Calculated properties

[r²SCAN] monoclinic scandium monosilicide (ScSi) in P21/m, #11: lattice constant a = 3.997 Å, lattice constant b = 3.667 Å, lattice constant c = 5.338 Å, density = 3.344 g/cm³, mean distance to the nearest neighbour = 2.602 Å, mean distance from Si to its 2 nearest neighbours = 2.431 Å; vs experiment: ScSi (CrB type, Cmcm): density 3.36 g/cm³
[r²SCAN+SOC] tetragonal intermetallic Ti8Ru3Pd in P4/mmm, #123, neutral vacant palladium site (Va_{Pd}), 48-atom supercell: density of states within about 0.4 eV of the Fermi level = 0.919 states/eV per atom
[SevenNet-l3i5 (machine-learned potential)] monoclinic gold indium antimonide (Au4In2Sb) in P21/m, #11, neutral indium antisite on the antimony site (In_{Sb}), 28-atom supercell, referenced to the pure elements: formation energy = -0.2 eV
[WC] ScZnIn2, (001) film, about 7 Å thick ({0001} on the underlying hexagonal axes), with Ga for the outermost In: calculated band gap = 0.0 eV
[r²SCAN] Mg3Zn4Cd2Se9 in Cm: mean distance from Cd to its 4 nearest neighbours = 2.653 Å, mean distance from Zn to its 4 nearest neighbours = 2.470 Å
[HSE06] tetragonal intermetallic TaNbW4Mo2 in P-4m2, #115: formation energy = -0.1 eV per atom
[WC] CaAg2S2 in P-3m1: hole mass (harmonic mean over directions) = 0.344 m_e
[r²SCAN] rhombohedral calcium iridium oxide (Ca4IrO6) in R-3c, #167, indium dopant on an iridium site (In_{Ir}), 1 out of 4: net spin moment of the cell = 4 μB, largest spin moment on one atom = 0.672 μB
[LDA] HgP2 in P43212, (001) surface, 4.9 Å film: electron affinity = 3.5 eV
[r²SCAN] tetragonal intermetallic Lu2Cu2In in P4/mbm, #127: formation energy = -0.4 eV per atom
[r²SCAN] tetragonal intermetallic Y8Cu3Au3Zn2 in I4/mmm, #139: density = 7.611 g/cm³, mean distance to the nearest neighbour = 3.038 Å, lattice constant a = 5.008 Å, lattice constant c = 28.25 Å, mean distance from Au to its 8 nearest neighbours = 3.060 Å, mean distance from Cu to its 8 nearest neighbours = 3.061 Å
[r²SCAN+rVV10] rhombohedral calcium lutetium oxide (Ca3Lu4O9) in R3, #146, neutral lutetium self-interstitial (Lu_{i}), 32-atom supercell (remark: doubtful: the moment doesn't fit the electron count, so bands are partly filled on this k-mesh): net spin moment of the cell = 2.875 μB, largest spin moment on one atom = 0.255 μB